DFT results

Compound & Space group & System & Theory & Remark & Result \\
\hline
2H-WSe2 & P63/mmc & C on Se's site & G0W0 from r²SCAN + r²SCAN+rVV10 relaxation energies & not converged with the cell's size; not checked against measurements & ε(0/−) − Ev 0.83 eV \\
HfO2 & Pca2_1 & missing Hf atom, lowest-energy configuration for each charge state & r2SCAN meta-GGA & a doubtful state; not checked against measurements & ε(2−/4−) − Ev 1.12 eV; d(ET − EV)/dp, -2/-4 level 17 meV/GPa; pressure coefficient of EC − ε(-2/-4) -5 meV/GPa \\
InSb-I & - & Sn at the Sb position & HSE06 hybrid DFT & an unsure finite-size correction; spin-orbit coupling matters here, and is left out; may be too deep; this method missed its lab check & ε(0/−) − Ev 0.10 eV; Ec − ε(0/−) 0.27 eV \\
GaAl7N8 & Cm & Er at the Ga position, alloy with ordered site occupancies & r²SCAN with HSE06 band edges + a polaron self-interaction correction & the host's gap may be too narrow; 4f levels left out & ε(+/0) − Ev 0.40 eV; Ec − ε(+/0) 4.83 eV \\